## amorphous Si0.78Zr0.22O0.35N1.1
r2SCAN+rVV10 results
remark: a learned potential made the glass; this method failed its lab check; its conductivities tend to be low
κAF(100 K): 0.406 W/m-K
κAF(150 K): 0.633 W/m-K
κAF(200 K): 0.810 W/m-K
κAF(250 K): 0.943 W/m-K
κAF(400 K): 1.18 W/m-K
κAF(500 K): 1.27 W/m-K

## amorphous Ni59Zr34Cu7 (at.%)
r2SCAN results
remark: a learned potential made the glass
specific heat capacity in the harmonic approximation at 100 K: 0.229 J g⁻¹ K⁻¹
specific heat capacity in the harmonic approximation at 150 K: 0.287 J g⁻¹ K⁻¹
specific heat capacity in the harmonic approximation at 200 K: 0.314 J g⁻¹ K⁻¹
specific heat capacity in the harmonic approximation at 250 K: 0.328 J g⁻¹ K⁻¹
specific heat capacity in the harmonic approximation at room temperature: 0.336 J g⁻¹ K⁻¹
specific heat capacity in the harmonic approximation at 400 K: 0.345 J g⁻¹ K⁻¹

## amorphous Zr36La26Si26Ti12 oxide
r2SCAN+rVV10 results
remark: a learned potential made the glass
high-frequency relative permittivity (ε∞): 3.94
ε(0): 18.3

## amorphous (Nb2O5)0.71(La2O3)0.29
r2SCAN+rVV10 results
remark: a learned potential made the glass
high-frequency relative permittivity (ε∞): 4.51
ε(0): 23.6